DFT results

Q: What does PBEsol give for Co_Al at the Σ11 (113)[1-10] symmetric tilt boundary in L1_2-ordered Al<sub>3</sub>Sc (1 solute atom per 1.11 nm²) (remark: not checked against measurements)?
A: The ΔE<sub>seg</sub> for the lowest-energy segregation site, bulk Al<sub>3</sub>Sc substitutional reference (negative = attractive) is 0.19 eV.